Fr2EuH4 in I4/mmm was studied in r2SCAN+rVV10, where its Eu–H nearest-neighbor distance equals 2.37 Å and its Fr–H nearest-neighbor distance equals 3.14 Å.
Within r2SCAN, Cr4GaC2S in P-6m2 is found to have a Cr–C nearest-neighbor distance of 2.02 Å, a Cr–S nearest-neighbor distance of 2.42 Å and a Cr–Ga nearest-neighbor distance of 2.72 Å.
NdB4 in P4/mbm was studied in r2SCAN, where its NN B–B separation equals 1.69 Å and its Nd–B nearest-neighbor distance equals 2.78 Å.
Within r2SCAN, Zr2CoCu in P2_1/m is found to have a Co–Cu nearest-neighbor distance of 2.64 Å and a Zr–Co nearest-neighbor distance of 2.65 Å.
Within r2SCAN, Rb4KNp3O12 in Im-3m is found to have a Np–O nearest-neighbor distance of 1.84 Å, a K–O nearest-neighbor distance of 2.54 Å and a Rb–O nearest-neighbor distance of 3.10 Å.
Pd8AuSi2 in P1 was studied in r2SCAN, where its Pd–Si nearest-neighbor distance equals 2.32 Å and its Pd–Au nearest-neighbor distance equals 2.64 Å.
Within r2SCAN+rVV10, Li3TlPa2Se6 in C2/m is found to have a Li–Se nearest-neighbor distance of 2.63 Å, a Pa–Se nearest-neighbor distance of 2.72 Å and a Tl–Se nearest-neighbor distance of 3.22 Å.
ThSe2 in Pnma was studied in r2SCAN+rVV10, where its Th–Se nearest-neighbor distance equals 2.93 Å.